First-principles data

1. zinc interstitial in amorphous Ru46W28N26, relaxed from the largest voids, mean over sites: DFT-r2SCAN (remark: this method missed its lab check; a learned potential made the glass; the glass settled further at some sites; an estimate, as the glass settled further at some sites; single hops understate the barrier to diffusion) saddle-point solution energy of the lowest-barrier hop vs. bulk Zn 1.44 eV
2. gas-phase reaction Ni(PF3)3 → Ni(PF3)2 + PF3: ωB97M-V//PBE0-D3(BJ) (remark: this method missed its lab check) reaction Gibbs free energy at 500 K and 1 bar 53 kJ mol⁻¹, reaction Gibbs free energy at 700 K and 1 bar 17 kJ mol⁻¹
3. a-Ga-Zn-O (cation ratio Ga:Zn = 1:1), Ga atom (with a share of the trapped electrons; neighbours O at 1.87, 1.91 and 1.93 Å; nearest metal Ga at 2.49 Å; 2.54 Å from the defect) at interstitial H (charge -1; as a hydroxyl; nearest metals Ga at 2.5 Å, Zn at 2.6 Å, Zn at 2.8 Å, Zn at 2.8 Å and Ga at 3.1 Å): HSE06 on r²SCAN geometries (remark: such values missed their lab check; a learned potential made the glass; metals trap two of the electrons; includes a lasting rearrangement of the glass) gallium-71 quadrupolar coupling C_Q -20.0 MHz, quadrupolar asymmetry parameter ηQ 0.58
4. N on O's site near the interface of amorphous SiO2 on amorphous InGaZnO4, 6.5 Å into the amorphous InGaZnO4 from interface 1, at a site bonded to 1 Ga + 1 In + 1 Zn: TASK (remark: one site in one model; a metastable level in HSE06; the glass itself may hold the carrier; includes a wider rearrangement of the stack; its depth differs with its charge; the same calculation in HSE06 missed its lab check) trap energy ET − EV for the +2/+1 transition, with respect to the a-InGaZnO4 valence band 1.54 eV, trap energy ET − EV for the +1/0 transition, with respect to the a-InGaZnO4 valence band 0.87 eV
5. diffusion of the pair of substitutional Si and a vacancy on Ti sites along the Σ5 (001) twist grain boundary in rock-salt TiN: DFT-PBEsol (remark: not checked against measurements) migration barrier Em, [310] direction 2.10 eV, migration barrier Em, [-130] direction 2.10 eV, lowest-direction migration energy relative to bulk -1.87 eV, migration barrier in the easiest direction minus the bulk's, plus the segregation energy -3.95 eV
6. amorphous In-Zn oxide (In:Zn = 1:2), Zn atom (bonded to 4 O; 3.61 Å from the defect) at an O vacancy holding two H (charge 0; as two H on metals; the missing O was bonded to 1 In and 3 Zn; nearest metals Zn at 1.9 Å, Zn at 2.0 Å, In at 2.1 Å, Zn at 2.7 Å and Zn at 2.9 Å): DFT-r2SCAN (remark: not checked against measurements; a learned potential made the glass; with the core hole its sign may differ) initial-state chemical shift of the Zn 1s binding energy from its mean in the defect-free film 0.05 eV, initial-state chemical shift of the Zn 1s XPS binding energy from the same atom's defect-free value 0.02 eV
7. (2×1) Ge(100) with H on every dimer atom, one each, after 6.3 nm⁻² of the H is displaced by Br, removal of one surface atom as GeBr(g), 1.28 nm² cell: HSE06//r²SCAN+rVV10 (remark: not checked against measurements; an upper bound) removal energy of the most easily removed site found, with surface species providing any ligands 4.50 eV
8. ZrSi2 [Cmcm], free-standing 1.32 nm diameter [001] nanowire, 30 atoms per repeat, as Zr10Si20, 300 K, current along the wire: DFT-r2SCAN (remark: not checked against measurements) Sharvin conductance at a Fermi-level offset of -0.2 eV 4.69 G₀, Sharvin conductance at a Fermi-level offset of -0.1 eV 3.95 G₀, Sharvin conductance at a Fermi-level offset of +0.1 eV 5.63 G₀, Sharvin conductance at a Fermi-level offset of +0.2 eV 7.44 G₀
9. β-trisilicon tetranitride [No. 176], aluminum substituting for silicon paired with boron substituting for silicon (Al(Si)–B(Si)), charge -1, spin 1/2, about Cs symmetry, nucleus: Si with 4 N at 1.73 to 1.76 Å, 3.22 Å from the atom with the most spin, mean of 2 alike: PBEsol on HSE06 geometries (remark: the isotropic part lacks core polarization) isotropic hyperfine constant a(²⁹Si) 4.33 MHz, axial spin-dipolar term b of the ²⁹Si A-tensor (A∥ = a_iso + 2b) -0.52 MHz
10. rutile magnesium difluoride, cadmium substituting for magnesium (Cd(Mg)): G0W0 from r²SCAN + r²SCAN relaxation energies (remark: may be too deep; the host's gap may be too narrow; not converged with the cell's size; not checked against measurements) (0/2−) transition level above the valence band 10.88 eV
11. gaseous HfCl2(OMe)2, name: dichlorodimethoxohafnium: binary-encounter-Bethe (BEB) theory on G0W0 levels//ωB97X-D3(BJ) (remark: not checked against measurements) electron collisional ionisation rate coefficient in a Maxwellian plasma with kT_e = 2 eV 3.6e-16 m³/s, electron collisional ionisation rate coefficient in a Maxwellian plasma with kT_e = 3 eV 3.5e-15 m³/s, electron collisional ionisation rate coefficient in a Maxwellian plasma with kT_e = 5 eV 2.5e-14 m³/s, electron collisional ionisation rate coefficient in a Maxwellian plasma with kT_e = 10 eV 1.4e-13 m³/s
12. wurtzite gallium mononitride, manganese substituting for gallium paired with a native nitrogen interstitial (Mn(Ga)–N(i)), charge +1, spin 2, about Cs symmetry, nucleus: Ga with 4 N at 1.94 to 1.97 Å, 3.16 Å from the atom with the most spin, mean of 2 alike: DD-PBE0 on HSE06 geometries (remark: a state with opposed spins is lower; not HSE06's ground state; the isotropic part lacks core polarization) isotropic hyperfine parameter a(⁶⁹Ga) 12.3 MHz, anisotropic part (A∥ − a_iso)/2 of the ⁶⁹Ga hyperfine interaction 0.69 MHz
13. a bilayer of H-MoSeTe (Te-Mo-Se from the bottom) on H-MoSeTe (Se-Mo-Te from the bottom) midway between AbA BaB and AbA CbC stacking, sites lettered from the bottom, anions in capitals: r²SCAN+rVV10 (remark: not checked against measurements) energy relative to AbA BaB stacking 33.73 meV per unit cell, spacing of the atomic planes bounding the van der Waals gap 3.817 angstrom
14. monoclinic indium gallium zinc oxide (InGaZnO4) [No. 10], gallium on the zinc site paired with zinc on the gallium site (Ga(Zn)–Zn(Ga)), with its cations ordered, net spin 1 μB at charge +1 and 0 μB at charge 0, in a metastable form at charge 0: HISS (remark: such values missed their lab check) emission linewidth at 0 K for electron capture by the +1 charge state 0.53 eV
15. CH2 adsorbed on Mo(110) with a precoverage of 1.7 C6H6 nm⁻², 1.75 nm² cell: RPBE//rev-vdW-DF2 (remark: the same calculation in rev-vdW-DF2 missed its lab check on clean surfaces) formation energy (reference species: CH4(g), H2(g)) 0.83 eV
16. rock salt ZnO with Ca on 16.7% of the cation sites, stress-free, one quasi-random Zn40Ca8O48 cell: r²SCAN+rVV10 mean atomic charge of Zn from Bader analysis 1.31 e, mean atomic charge of Ca from Bader analysis 1.52 e, mean atomic charge of O from Bader analysis -1.35 e
17. first saddle point for aqueous HF/HCl cleavage of the Si-N bond of SiH(OH)2-NHSiH3, a cluster model of SiN_x, with HF as the etchant, 3 further explicit waters, etchant at 1 mol/L, its parts already together, associative path; at this point: Si-F forms and H transfer: ωB97M-V/SMD//B3LYP-D4 WBI(Si–N_leaving) 0.48, IAO charge on the central Si atom 1.63 e, partial charge on the leaving nitrogen from intrinsic atomic orbital analysis -0.95 e, Wiberg index of the developing Si···F bond 0.16
18. LiF(100), ligand transfer F* + Al(CH3)2(OCH3) → OCH3* + AlF(CH3)2, which hands OCH3 to a top Li atom (originally bonded to 5 F), 1.18 nm² cell: HSE06-D3(BJ)//r²SCAN+rVV10 (remark: not checked against measurements) pre-reaction adsorption energy, negative for a bound state -1.76 eV, ΔE_rxn (separated reactants → separated products) 0.31 eV, reaction energy from the separated reactants to the adsorbed products, before desorption -1.22 eV, desorption energy of the gaseous reaction product 1.53 eV
19. hydroxylated monoclinic HfO2(-111), with 2.3 terminal OH and 2.3 bridging OH per nm², band of the rock of CH3 bonded to Si (mixed with the antisymmetric Si-C stretch of CH3 bonded to Si; the lower in wavenumber of 2 such; 2 modes per cell) at the reacting site after the step O-H* + SiMe3(NMe2) → O-SiMe3* + HNMe2, 1.3 nm² cell: r²SCAN+rVV10 (remark: not checked against measurements; the product may have lower forms) absolute IR intensity A per cell (E-field perpendicular to the surface) 0.3 km/mol
20. amorphous In-Zn oxide (In:Zn = 1:1), H atom (neighbours In at 1.95 Å (which has 5 O), In at 1.95 Å (5 O); nearest O at 2.66 and 2.67 Å) at an O vacancy holding two H (charge 0; as two H on metals; the missing O was bonded to 3 In; nearest metals In at 1.9 Å, In at 2.3 Å, In at 2.4 Å, Zn at 3.2 Å and Zn at 3.3 Å): DFT-r2SCAN (remark: such values missed their lab check, which had only other elements; a learned potential made the glass; includes a lasting rearrangement of the glass) C_Q(²H) 0.058 MHz, quadrupolar asymmetry parameter ηQ 0.05
21. OH-terminated α-cristobalite SiO2(101) with 4.9 single Si-OH groups per nm², band of the O-H stretch of hydrogen-bonded OH bonded to Hf and Si (one mode per cell) at the reacting site before the step O-HfBr3* + H2S → O-HfBr2(SH)* + HBr (earlier: HfBr4 binds at O-H and loses Br as HBr), 1.6 nm² cell: rev-vdW-DF2 (remark: not checked against measurements) absolute IR intensity A per cell (E-field perpendicular to the surface) 1.8 km/mol
22. freestanding anatase (I41/amd) TiO2 (101) slab with 6 cation layers, 2×1 cell, bare, doped with 1 N for O and 1 F for O per 39 Å² cell, dopants in the second cation layer: r²SCAN+rVV10 (remark: not checked against measurements) average cation coordination of N 3, mean N bond distance 1.900 angstrom, avg. N partial charge (Bader) -1.35 e, average cation coordination of F 3, mean F bond distance 2.150 angstrom, avg. F partial charge (Bader) -0.79 e
23. gaseous Dy2C20Cl2H20 in the saturated vapor over solid Dy(C5H5)2Cl, chain structure, space group P212121, 4 formula units per primitive cell: PBE0-D4//rev-vdW-DF2 (remark: the same calculation in rev-vdW-DF2 missed its lab check on differences between like compounds; melting and decomposition are ignored; this method overstates metal-organics' vapor pressures, on average over tenfold; a very soft mode may overstate the entropy and pressure) amount fraction at the temperature at which the equilibrium vapour pressure is 1 Torr 1
24. one Cl atom on free-standing graphene with a divacancy whose 4 rim atoms are replaced by N and O in turn, at the transition state for passing through: r²SCAN+rVV10 (remark: bonds of the sheet break open) net spin magnetic moment μs 0.99 μ_B